Calculated properties

MgW₂O₆ [P4₂/mnm, tetragonal] (temperature: 300, grain: 50) was studied in Boltzmann equation in PET-MAD, on a structure that the potential relaxed and DFT didn't, where its average κL at 300 K (MLIP, BTE) equals 9.85 W/mK, its maximum directional lattice thermal conductivity κ_lat at T = 300 K (BTE with MLIP force constants) equals 10.41 W/mK, its Boltzmann-transport lattice thermal conductivity κl along the poorest-conducting direction at 300 K from a machine-learned force field equals 8.75 W/mK, its max-to-min anisotropy ratio of the phonon thermal conductivity at 300 K from BTE calculations with a machine-learned force field equals 1.19, its κL,avg (300 K, isotopically pure, BTE, MLIP) equals 9.90 W/mK and its mean ratio of phonon linewidth to phonon frequency at 300 K from the Boltzmann equation with MLIP force constants equals 2.22 %.